DFT results

Formula & Space group & Case & Functional & Remark & E_rel (q = 0, from the q = -1 geometry) [eV] & Huang–Rhys factor S for relaxation in charge state 0 from the geometry of charge state -1 & Effective mode energy in charge state 0, one-dimensional 0/-1 configuration coordinate [meV] & E_rel (q = -1, from the q = 0 geometry) [eV] & Huang–Rhys factor S for relaxation in charge state -1 from the geometry of charge state 0 & Effective mode energy in charge state -1, one-dimensional 0/-1 configuration coordinate [meV] \\
\hline
indium gallium zinc oxide & P2/m, #10 & Zn_Ga-V_O pair, cation-ordered cell, O site with 2 Ga + 2 Zn neighbours and average bond length 1.99 Å, M = 1 μB at charge 0, M = 0 μB at charge -1 & HISS & one charge is never the lowest (negative U); such values missed their lab check & 1.39 & 64 & 19 & 1.07 & 42 & 21 \\